Calculations on SnTa$_{2}$ (space group No. 194) with MACE-MPA-0 (machine-learned potential) yield an atomic volume of 19 Å³/atom.